Calculated properties

* tetragonal ScRuPtSn intermetallic (I$\bar{4}$m2), (100) slab, thickness t = 6.4 Å: r²SCAN γ$_{surf}$ 1.70 J/m^2
* monoclinic potassium plutonium chloride (K$_2$PuCl$_6$) (C2/m), (110) slab, thickness t = 11.7 Å: LDA+U (remark: doubtful: it includes the strain energy of another functional's geometry) γ$_{surf}$ 0.05 J/m^2
* monoclinic MgZn$_3$SSe$_3$(010) (Cm), thickness t = 10.0 Å: PET-OMAD-S (machine-learned potential) γ$_{surf}$ 0.40 J/m^2
* LiSb3O4Cl2 (Amm2), (110) surface, 5.6 Å film: SevenNet-0 (machine-learned potential) (remark: doubtful: the cell's symmetry or starting geometry may have kept it from a lower structure) γ$_{surf}$ 0.33 J/m^2
* monoclinic Hf$_2$Ti$_4$In$_3$ intermetallic (C2/m), (100) slab, thickness t = 13.8 Å: vdW-DF-cx (remark: doubtful: it includes the strain energy of another functional's geometry) γ$_{surf}$ 1.98 J/m^2
* Ag4Al5 (I4/mmm), (100) surface, 4.3 Å film: r²SCAN γ$_{surf}$ 0.93 J/m^2
* rhombohedral magnesium cadmium mercury telluride (MgCd$_2$HgTe$_4$) (R3m), (11$\bar{2}$0) slab, thickness t = 6.9 Å: HSE γ$_{surf}$ 0.25 J/m^2
* monoclinic Ca$_8$Mg$_2$Rh intermetallic (C2/m), (001) slab, thickness t = 13.4 Å: r2SCAN-L (remark: doubtful: it includes the strain energy of another functional's geometry) γ$_{surf}$ 0.51 J/m^2
* TiV2C2 (R-3m), (11-20) surface, 5.9 Å film: GGA-PBEsol γ$_{surf}$ 3.55 J/m^2
* orthorhombic Co$_3$PdNi intermetallic (Cmcm), (001) slab, thickness t = 8.1 Å: r²SCAN γ$_{surf}$ 1.93 J/m^2
* tetragonal IrRh$_3$ intermetallic (I4/mmm), (100) slab, thickness t = 3.8 Å: HSE (remark: doubtful: it includes the strain energy of another functional's geometry) γ$_{surf}$ 2.69 J/m^2
* hexagonal Hf$_2$N$_2$Se(11$\bar{2}$0) (P6$_3$/mmc), thickness t = 7.2 Å: MS-PBEl (remark: doubtful: it includes the strain energy of another functional's geometry) γ$_{surf}$ 1.17 J/m^2
* rhombohedral potassium iridium fluoride (KIrF$_6$) (R$\bar{3}$m), (11$\bar{2}$0) slab, thickness t = 3.8 Å: LDA (remark: doubtful: it includes the strain energy of another functional's geometry) γ$_{surf}$ 0.23 J/m^2
* tetragonal Sc$_2$ZrZn intermetallic (P4/mmm), (110) slab, thickness t = 4.5 Å: optB88-vdW (remark: doubtful: it includes the strain energy of another functional's geometry) γ$_{surf}$ 1.30 J/m^2
* tetragonal ordered In$_{0.2}$Ga$_{0.8}$Sb(100) (I$\bar{4}$), thickness t = 19.6 Å: MACE-MPA-0 (machine-learned potential) γ$_{surf}$ 0.57 J/m^2
* LaRu2P2 (I4/mmm), (101) surface, 7.5 Å film: GGA-PBEsol γ$_{surf}$ 1.76 J/m^2